## hcp sodium (0001), 9.3 Å thin film
SevenNet-0 (machine-learned potential) results
surface energy: 0.1 J/m²
experiment: Na (bcc, Im-3m): mean surface energy = 0.273 J/m² (polycrystal, ultrasonic measurement)

## β-molybdenum monoboride (001) (Cmcm), 6.1 Å thin film
DFT-LDA results
work function: 4.4 eV